Simulation summary

formula, space group, theory, energy of formation [eV/atom], lab value
In₄Ga₄(TeO₆)₃(AsO₄)₂, #148, r2SCAN+rVV10, -1.53, -
cubic Mg₂Sn, -, r2SCAN+rVV10, -0.26, "formation enthalpy = -18.3 kcal/mol, or -0.265 eV/atom (298 K)"
CaMgBiI, #156, r2SCAN+rVV10, -1.04, -
CdAs₂O₆, #162, HSE06, -1.30, -